Calculated properties

1. surface step CH3C(O)O* + O* → CH2C(O)O* + OH* on the (10-11) face of ruthenium: optB88-vdW//rev-vdW-DF2 (remark: not checked against measurements) energy change of the surface reaction, each species adsorbed on its own 0.56 eV
2. amorphous SiO2 surface bearing 4.1 OH groups per nm², reaction O-H* + HfCp(NMe2)3 → O-Hf(C5H5)(NMe2)2* + HNMe2 (HfCp(NMe2)3 = (cyclopentadienyl)tris(dimethylamido)hafnium) at a full inhibitor layer of trimethoxy(propyl)silane (bound by Si(nPr)(OMe)3 + H* → SiC5H13O2* + CH4O; 2.8 per nm²), less one molecule per cell,, surface cell area 1.45 nm²: rev-vdW-DF2//r²SCAN+rVV10 (remark: not checked against measurements; one patch of a glass that a learned potential made; the slab has a lower form) ΔE_r for non-interacting reactants going to non-interacting products -0.43 eV
3. reaction Ru(Me-amd)* → Ru* + Me-amd* on Al-terminated RuAl(100), Me-amd: N,N'-dimethylacetamidinate: RPBE//rev-vdW-DF2 (remark: this method puts whole depositions too far uphill) energy change of the surface reaction, each species adsorbed on its own -1.17 eV
4. reaction AlH(hfac)* → Al(hfac)* + H* on Rh(111), hfac: hexafluoroacetylacetonate: optB88-vdW//rev-vdW-DF2 (remark: this method puts whole depositions too far uphill) energy change of the surface reaction, each species adsorbed on its own 0.02 eV
5. NiAl(110) with 1.1 F per nm² on its terrace, etch step *NiF + *F → NiF2(g) (the Ni is an adatom, and takes F from the terrace), 0.92 nm² cell: r²SCAN+rVV10 (remark: not checked against measurements) reaction energy with the products still adsorbed -0.10 eV, ΔE_rxn with the product adsorbed in its lowest-energy form found -0.40 eV
6. AlH3Br* → AlH2Br* + H* on the Al-terminated Al3Ta(110) surface: optB88-vdW//rev-vdW-DF2 (remark: this method puts whole depositions too far uphill) energy change of the surface reaction, each species adsorbed on its own 0.12 eV
7. Ge-terminated Si(001)-(2×1), clean apart from the reaction site, with Ge as the top atomic layer, reaction GeH2* → Ge* + H2(g) (elimination from an adsorbed fragment; the group's H leaves with one of its own H atoms) bridging neighbouring atoms of two dimers in one row (Ge and Ge), 2.36 nm² supercell: rev-vdW-DF2//r²SCAN+rVV10 (remark: not checked against measurements; other bonds change too; the surface rearranged as it relaxed) energy change of reaction, final state = separated products 0.00 eV, ΔE_r to the adsorbed product state, prior to desorption -0.02 eV, E_des of the gaseous product 0.02 eV
8. monoclinic ZrO2(-111), hydroxylated (4.5 bridging OH per nm²), reaction O-H* + RuCp2 → O-Ru(C5H5)* + CpH (RuCp2 = bis(cyclopentadienyl)ruthenium), surface cell area 1.33 nm²: rev-vdW-DF2//r²SCAN+rVV10 (remark: not checked against measurements) reaction energy from the separated reactants to the adsorbed products 0.54 eV, ΔE_r for non-interacting reactants going to non-interacting products 2.01 eV, reaction energy including product desorption, relative to the separated reactants, with the surface annealed 0.92 eV, product desorption energy 1.48 eV
9. reaction Mo(EtCp)2* + O* → Mo(cyclo[C(CH2CH2)CHCHCHCH])(EtCp)* + OH* on Mo(110): r²SCAN+rVV10//rev-vdW-DF2 (remark: this method puts whole depositions too far uphill) energy change of the surface reaction, each species adsorbed on its own 0.62 eV
10. O2* → 2 O* on EtCp-precovered Ir(111) (1.2 EtCp/nm²), supercell area of 1.61 nm²: optB88-vdW//rev-vdW-DF2 (remark: not checked against measurements) energy change of the surface reaction, each species adsorbed on its own -2.17 eV
11. Al(CH3)Cl* → AlCl* + CH3* on Al/Rh-terminated RhAl(110): r²SCAN+rVV10//rev-vdW-DF2 (remark: this method puts whole depositions too far uphill) energy change of the surface reaction, each species adsorbed on its own -0.09 eV
12. SiCl2(ads) → SiCl(ads) + Cl(ads) on Si-terminated RhSi(011) (MnP type, axes b < a < c): RPBE//rev-vdW-DF2 (remark: not checked against measurements) energy change of the surface reaction, each species adsorbed on its own -0.30 eV
13. the reaction CH3C(CH2)OH* → CH3C(CH)OH* + H* on Co/Si-terminated CoSi2(110): r²SCAN+rVV10//rev-vdW-DF2 (remark: not checked against measurements) energy change of the surface reaction, each species adsorbed on its own 0.05 eV
14. amorphous HfO2 with 6.7 OH per nm², reaction InMe3 → InMe2* + Me* (InMe3 = trimethylindium), 1.19 nm² cell: ωB97M-V//r²SCAN+rVV10 (remark: not checked against measurements; one patch of a glass that a learned potential made) reaction energy from the separated reactants to the adsorbed products -0.99 eV
15. non-crystalline Si3N4 with 4.3 surface NH2 and 4.3 surface NH per square nanometer, reaction [C5H7O2]* + HfI4 → I* + [C5H7O2]HfI3 at a full inhibitor layer of acetylacetone (enol) (bound by Hacac + NH2* → C5H7O2* + NH3; 3.4 per nm²), surface cell area 1.16 nm²: HSE06-D3(BJ)//r²SCAN+rVV10 (remark: not checked against measurements; its edge-sharing tetrahedra may be unusually reactive; one patch of a glass that a learned potential made; the slab has a lower form) reaction energy from the separated reactants to the adsorbed products -1.02 eV, ΔE_r for non-interacting reactants going to non-interacting products -0.53 eV
16. dissociation of adsorbed CH2NH into adsorbed CHNH and adsorbed H on the Si-terminated (021) surface of C49-TiSi2 (indexed with a < c < b): RPBE//rev-vdW-DF2 (remark: not checked against measurements; the surface itself rearranges) energy change of the surface reaction, each species adsorbed on its own 0.09 eV
17. bare NiSi(010), in the setting Pnma, whose b is the shortest axis, etch step Cl2(g) → Cl (on 1 Si) + Cl (on 2 Ni) (Cl2 breaking its Cl-Cl bond), 1.13 nm² cell: r²SCAN+rVV10 (remark: not checked against measurements; the surface is metastable, as it has a lower form) energy change from the separated reactants to the product -4.50 eV
18. clean silicon (001) 2×1 surface with SB steps of the rebonded type, reaction GeCl2(g) → GeCl2* (addition to dangling bonds; the Ge atom bridges the two sites) at the two atoms of the upper terrace's last dimer (bare Si and bare Si), 4.73 nm² supercell: HSE06-D3(BJ)//r²SCAN+rVV10 (remark: not checked against measurements; other bonds change too; the steps were kept buckled, though a level form with spins is lower in some methods) energy change on going from the separated reactants to the product -1.82 eV
19. reaction Ni(tmeda)Cl2* + Si* → Ni(tmeda)Cl* + SiCl* on Si-terminated NiSi2(111), tmeda: tetramethylethylenediamine: RPBE//rev-vdW-DF2 (remark: this method puts whole depositions too far uphill) energy change of the surface reaction, each species adsorbed on its own -0.86 eV
20. reaction AlH(iPr-amd)* → AlH* + iPr-amd* on Cu(111), iPr-amd: N,N'-diisopropylacetamidinate: r²SCAN+rVV10//rev-vdW-DF2 (remark: this method puts whole depositions too far uphill) energy change of the surface reaction, each species adsorbed on its own 1.47 eV
21. SiBCN glass (H atomic fraction 8%, model stoichiometry Si28B24N54C8H10), reaction Si-C + HF → Si-F + H-C of one molecule with one Si-C bond, one typical bond, r(Si–C) = 2.01 Å, CN(attacked Si) = 2 N + 2 C, CN(leaving C) = 4 Si, θ at C = 91°, 115°, 117° relative to the bond: PBE0-D3(BJ) on r²SCAN+rVV10 geometries (remark: the same calculation in r2SCAN+rVV10 missed its lab check on reaction energies; the glass is a bond-switching model; this glass's gap and easiest reactions may be those of defects; the molecule splits at another bond first) ΔE_rxn (vs. free molecule + empty glass, negative = favourable) 0.46 eV
22. surface step CH2* + O* → CH* + OH* on the (0001) face of cobalt: RPBE//rev-vdW-DF2 (remark: not checked against measurements) energy change of the surface reaction, each species adsorbed on its own -0.07 eV
23. surface reaction WF5(ads) + AlH3F(ads) → WHF5(ads) + AlH2F(ads) on W(110): rev-vdW-DF2 (remark: this method puts whole depositions too far uphill) energy change of the surface reaction, each species adsorbed on its own 0.96 eV
24. amorphous-phase Al2O3, reaction Al-O + NH3 → Al-NH2 + H-O of one molecule with one Al-O bond, one bond chosen as representative, 1.77 Å long, coordination 4 O at the attacked Al and 3 Al at the leaving O, angles to the bond at that O 115° and 118°: PBE0-D3(BJ) on r²SCAN+rVV10 geometries (remark: the same calculation in r2SCAN+rVV10 missed its lab check on reaction energies; a learned potential made the glass; other bonds change too; the search is unsure in glasses with a metal; the attacked bond doesn't fully break) ΔE_rxn (vs. free molecule + empty glass, negative = favourable) 1.91 eV
25. reaction Mo((CH3)3CN)2* → Mo(CH3C(CH2)(CH3)N)((CH3)3CN)* + H* on Si-terminated tetragonal MoSi2(112): RPBE//rev-vdW-DF2 (remark: this method puts whole depositions too far uphill) energy change of the surface reaction, each species adsorbed on its own -0.85 eV
26. TiO2 termination of the clean tetragonal SrTiO3(001) surface, etch step F2(g) → F (on 1 O and 1 Ti) + F (on 1 Ti) (F2 breaking its F-F bond), 1.21 nm² supercell: rev-vdW-DF2//r²SCAN+rVV10 (remark: not checked against measurements) energy change from the separated reactants to the product -3.10 eV
27. bare TiN(100), reaction Mo(MeCp)(CO)2(NO) → O* + C8H7MoNO2* (Mo(MeCp)(CO)2(NO) = dicarbonyl(methylcyclopentadienyl)(nitrosyl)molybdenum), 1.16 nm² cell: r²SCAN+rVV10 (remark: not checked against measurements) reaction energy with the products still adsorbed and the surface annealed, referenced to the separated reactants -4.46 eV
28. native cobalt oxide, modelled as wurtzite CoO(0001) with 5.7 bridging OH/nm², reaction [C2H3O2]* + MoCl5 → Cl* + [C2H3O2]MoCl4* at a full inhibitor layer of acetic acid (bound by AcOH + OH* → C2H3O2* + H2O; 5.7 per nm²), less one molecule per cell,, surface cell area 1.40 nm²: rev-vdW-DF2//r²SCAN+rVV10 (remark: not checked against measurements; other bonds change too; this method nearly closes the oxide's gap) reaction energy from the separated reactants to the adsorbed products -0.71 eV